Compound & System & Theory & Shortest Ni-Si distance (adsorbate Ni, surface Si) [angstrom] & Shortest C-Si distance (adsorbate C, surface Si) [angstrom] & Longest Ni–C bond in the adsorbed species [angstrom] & r_max(C–C), adsorbate-internal bonds [angstrom] \\
\hline
CH3-precovered (5.2 nm⁻²), Si-terminated NiSi2(111) with adsorbed Ni(CH2CHCH2)2 & 1.15 nm² of surface per periodic cell & rev-vdW-DF2 & 2.27 & 1.91 & 2.16 & 1.50 \\